Q: What does HSE06 give for substitutional N on the O site in amorphous Ga-Zn-O (Ga:Zn = 1:1) (O site originally coordinated by two Ga (1.84, 1.86 Å) and one Zn (1.94 Å), Fermi level at the CBM, referenced to ½N2 and ½O2) (remark: a learned potential made the glass; not checked against measurements, and a related check on crystals missed; one site in one model)?
A: The defect formation energy, q = +1 is 5.96 eV and the defect formation energy, q = -1 is 3.74 eV.

Q: What does RPBE on rescaled r2SCAN geometries give for a freestanding 3.06 nm (100) film of ScAl3 in Pm-3m (15-atomic-layer slab with two Al-terminated surfaces)?
A: The DOS at EF is 0.313 states/(eV atom).

Task: estimate the rev-vdW-DF2 result for the band of the bend of OH bonded to Si (mixed with the Si-O stretch of OH bonded to Si; the higher in wavenumber of 2 such; one mode per cell) at the reacting site before the step O-H* + O-HfCl3* → (O)2HfCl2* + HCl (earlier: HfCl4 binds at O-H and loses Cl as HCl) on amorphous SiO2 surface carrying 4.1 × 10¹⁴ OH/cm² (1.5 nm² surface cell) (remark: not checked against measurements; one small patch, and a learned potential made the glass).
Answer: out-of-plane IR intensity per cell 6.3 km/mol

Task: estimate the BEEF-vdW on rev-vdW-DF2 geometries result for an ordered monolayer of the carboxylic acid C12H24O2 (R-COOH → RCOO* + H*, R = undecyl, H* on a surface anion) on clean anatase TiO2(101) surface (grafting density 5.17 molecules/nm², 2 per simulation cell) (remark: not checked against measurements).
Answer: per-molecule reaction energy ΔEr (from the uncoated surface and gaseous reactant, ΔEr < 0 favorable) -1.37 eV

Task: estimate the r2SCAN+rVV10//rev-vdW-DF2 result for the reaction O2* → 2 O* on Si-terminated hexagonal MoSi2(10-11) (remark: not checked against measurements).
Answer: reaction energy at infinite separation of the adsorbed species -4.28 eV

Q: What does ωB97X-D3(BJ) give for gaseous Si(OSiH3)3(OOSiCl2(CH2CH2CH3))?
A: The electric dipole moment is 1.32 D.

Q: What does PBEsol on HSE06 geometries give for the H_i–N_O pair in sinoite (Si2N2O) (charge -1, spin 1/2, about Cs symmetry, nucleus: Si with 4 N at 1.70 to 1.82 Å, with the most spin, mean of 2 alike) (remark: this charge is never the stable one)?
A: The net spin within the atom's Voronoi cell is 0.204 electrons.

Task: estimate the CCSD(T)//ωB97X-D3(BJ) result for gaseous Si(GeH3)F3 (name: trifluoro(germyl)silane).
Answer: VIE 11.71 eV

Q: What does LDA give for layered hexagonal GaN co-doped with 16.7 cat% Mg and 16.7 cat% Ti, held flat (fully relaxed, single Ga32Mg8Ti8N48 SQS) (remark: the same calculation in HSE06 missed its lab check)?
A: The theoretical band gap (counting any defect levels) is 0.93 eV.

Q: What does r2SCAN-D4//ωB97X-D3(BJ) give for the gas-phase dissociation MgCp(SH) → MgCp + SH (remark: not checked against measurements)?
A: The D_0 is 3.54 eV.

Q: What does TASK give for O-vacancy defect near the interface between SiO2 and GaN(1-100) (interface 2, depth 1.4 Å into a-SiO2, 2 silicon neighbors) (remark: one site in one model; shallow levels aren't counted)?
A: The equilibrium charge state with EF = E_VBM of GaN is 2 e and the charge state with the lowest formation energy for EF at the CBM of GaN is 0.00 e.

Q: What does RPBE on rescaled r2SCAN geometries give for H bound to the W vacancy in WC in P-6m2 (hydrogen with 1 C in its first coordination shell) (remark: not checked against measurements)?
A: The interstitial H–vacancy binding energy without zero-point correction (positive = attractive) is 0.92 eV and the zero-point-corrected vacancy binding energy E_bind of interstitial H (ZPE from r2SCAN, positive when binding is favorable) is 0.95 eV.

Task: estimate the PBEsol result for the band of the rock of CH3 bonded to Si (mixed with the bend of OH bonded to two Al; the highest in wavenumber of 3 such; 4 modes per cell) at the reacting site after the step O-H* + SiMe3(NMe2) → O-SiMe3* + HNMe2 on hydroxylated (0001) surface of α-Al2O3 at a bridging OH coverage of 15.3 nm⁻² (1.4 nm² surface cell) (remark: such values missed their lab check in r2SCAN+rVV10; the product may have lower forms).
Answer: intensity-weighted average harmonic wavenumber 807 cm⁻¹

Q: What does HSE06 give for V_O-mediated C_O diffusion in rock salt MgO (path: the lowest for long-range travel, charge 0) (remark: a change of spin could lower the barrier; the supercell may bias an open shell's anisotropy; not checked against measurements)?
A: The strain derivative of the migration barrier for biaxial strain in the (001) plane (tensile positive), minimum over orientations is -181 meV/%, the dE_m/dε for in-plane biaxial strain, (001) plane (ε > 0 in tension, max. over orientations) is -99 meV/%, the smallest signed change in migration barrier per unit tensile strain over all orientations, uniaxial stress along [110] is -146 meV/% and the upper limit over orientations of the slope of hopping barrier versus tensile strain, uniaxial loading along [110] is -19 meV/%.

Q: What does rev-vdW-DF2 on r2SCAN+rVV10 geometries give for one Fe adatom on free-standing monolayer h-BN with a four-atom hole (one N and its three neighbours) whose 6 rim atoms are replaced by O (remark: not checked against measurements)?
A: The trans-sheet penetration energy barrier measured from the as-landed position is 0.59 eV.

Task: estimate the r2SCAN ΔSCF on r2SCAN+rVV10 geometries result for a Ta atom (in Cl4Ta; bonded to 4 Cl, and to 2 O of the surface) of reacted TaCl5 (split into Cl4Ta (on Mo and O) and Cl (on Mo)) on Mo(110), with half a layer of O in threefold hollows (2×1) (coverage 0.89 per nm²) (remark: its lab check passed, but had no case like this; its calibration, in a metal, may not carry over; other products may be lower; less sure for a transition metal in a compound).
Answer: Ta 4f7/2 core-level binding energy relative to EF (calibrated against one experimental peak) 25.20 eV